Computed values

Formula  Space group  Case  Functional  Result
orthorhombic HfVTi2N4  Pmm2  -  optB86b-vdW  volume 9.8 Å³/atom
monoclinic CoPt3  C2/m  +3.6% biaxial strain in the (001) plane, other dimensions held  MEAM (force field)  energy relative to the unstrained cell 59.30 meV/atom; mean in-plane stress, positive in tension 16.55 GPa
tetragonal HfZrSn2Se8  I-4m2  -  DFT (LDA)  density of states within about 0.4 eV of the Fermi level 0.236 states/eV per atom
trigonal ZrMoSe2Te2  P3m1  -  r²SCAN+rVV10  volume 25.2 Å³/atom
RbK5P2  P3m1  -  DFT (LDA)  volume 32.7 Å³/atom
monoclinic MgCd2SeSTe  Cm  -  vdW-DF-cx  computed band gap 1.02 eV
monoclinic Hf2SnSSe5  Cm  +3% uniaxial strain along [010], other dimensions held  rVV10  energy relative to the unstrained cell 7.141 meV/atom; uniaxial stress, positive in tension 2.858 GPa
2H-YCuO2  P63/mmc  -  PBE0  computed smallest direct gap 4.853 eV